Simulation summary

amorphous SiO$_{2}$ surface with 4.1 OH groups per nm², band of the bend of OH bonded to Si (the highest in wavenumber of 3 such; one mode per cell) at the reacting site before the step O-H* + SiMe3(NEt2) → O-SiMe2(NEt2)* + CH4, 1.5 nm² per periodic cell
functional: r2SCAN+rVV10
remark: not checked against measurements; one small patch, and a learned potential made the glass
out-of-plane IR intensity per cell: 29 km/mol

sapphire (alumina), defect pair of C replacing Al and F replacing O, q = +1, S = 1/2, approximately C1 symmetry
functional: r2SCAN on HSE06 geometries
net unpaired spin on all aluminum atoms combined: 0.05 electrons
net unpaired spin on all carbon atoms combined: 0.69 electrons
net unpaired spin on all fluorine atoms combined: 0.00 electrons
net unpaired spin on all oxygen atoms combined: 0.27 electrons

amorphous indium-gallium oxide (1:2 In:Ga), In atom (bonded to 5 O; 2.61 Å from the defect) at interstitial H (charge -1; as a hydroxyl; nearest metals Ga at 2.5 Å, Ga at 2.6 Å, In at 2.6 Å, Ga at 2.8 Å and In at 2.8 Å)
functional: r2SCAN
remark: such values missed their lab check, which had only other elements; a learned potential made the glass; metals trap two of the electrons, and in HSE06 such forms are almost never as stable as charge +1; includes a lasting rearrangement of the glass
¹¹⁵In NQCC (C_Q): 183 MHz
quadrupolar asymmetry parameter η$_{Q}$: 0.58

otherwise clean Si0.5Ge0.5(001)-2×1, strained to the lattice of Si (−2.0%), reaction GaCH3* → Ga* + CH3* (decomposition of an adsorbed fragment; the group's CH3 moves to a surface Ge atom that is bonded to its site) bridging neighbouring atoms of two dimers in one row (Si and Si), 2.36 nm² cell
functional: transition-state theory on r2SCAN+rVV10
remark: this method missed its lab check on barriers; one random arrangement of the alloy; the reference surface relaxed to a lower form
lg(k/s⁻¹) at 400 °C: 4.9
lg(k/s⁻¹) at 600 °C: 6.7
lg(k/s⁻¹) at 800 °C: 7.9
lg(k/s⁻¹) at 1000 °C: 8.7

AlN(10-10) fully covered by NH$_{2}$ on the top Al sites and H on the top N sites, one per site, reaction N-AlMe(OiPr)* + N2H4 → N-Al(OiPr)(NHNH2)* + CH4 (co-reactant's ligand exchange; following N-H* + AlMe2(OiPr) → N-AlMe(OiPr)* + CH4; the grafted Al is bonded to one N and one NH2 of the surface), in-plane supercell area 0.93 nm²
functional: HSE06-D3(BJ)//r2SCAN+rVV10
remark: not checked against measurements
ΔE$_{ads}$ before reaction (negative if bound): -0.57 eV
reaction energy ΔE, separated reactants → separated products: -0.44 eV
reaction energy for the lowest-energy site found, between separated reactants and separated products: -1.08 eV
reaction energy excluding product desorption (separated reactants to adsorbed products): -0.68 eV
desorption energy of the gaseous product: 0.25 eV

nitrogen on the oxygen site near the interface of a-Al$_{2}$O$_{3}$ on a-InGa$_{3}$Zn$_{2}$O$_{8}$, 0.7 Å deep in the a-Al$_{2}$O$_{3}$ layer measured from interface 1, bonded to 3 Al
functional: HSE06
remark: one site in one model; a metastable level; includes a wider rearrangement of the stack; not converged with the cell's size; this method missed its lab check; includes rebonding
vertical charge transition level above the VBM of amorphous InGa$_{3}$Zn$_{2}$O$_{8}$ (charge +2 → +1): 3.03 eV
E(q = +1, geometry of q = +2) − E(q = +1, relaxed geometry): 1.98 eV
mass-weighted atomic displacement on charge capture or emission, ΔQ (+2/+1): 4.7 amu^½ Å

gaseous TiCp(NMe2), name: (cyclopentadienyl)(dimethylamido)titanium
functional: binary-encounter-Bethe (BEB) theory on G0W0 levels//ωB97X-D3(BJ)
remark: not checked against measurements
electron-impact total ionization cross section (TICS) at 8 eV: 0.415 Å²
electron-impact total ionization cross section (TICS) at 10 eV: 1.62 Å²
electron-impact total ionization cross section (TICS) at 12 eV: 3.15 Å²
electron-impact total ionization cross section (TICS) at 15 eV: 5.96 Å²
electron-impact total ionization cross section (TICS) at 20 eV: 11.4 Å²
electron-impact total ionization cross section (TICS) at 30 eV: 19.0 Å²

a-In–Ga–Zn–O with cation ratio In:Ga:Zn = 1:1:2, O atom (bonded to 2 In and 1 Ga; to 1 In, 1 Ga and 1 Zn without the defect; 3.98 Å from the defect) at an O vacancy (charge +2; the missing O was bonded to 2 In and 2 Zn; nearest metals Zn at 2.3 Å, In at 2.3 Å, In at 2.4 Å, Zn at 2.9 Å and Zn at 3.2 Å)
functional: r2SCAN
remark: such values missed their lab check; a learned potential made the glass; includes a lasting rearrangement of the glass; the sign means little, as η is near 1
C_Q(¹⁷O): -4.28 MHz
quadrupolar asymmetry parameter η$_{Q}$: 0.93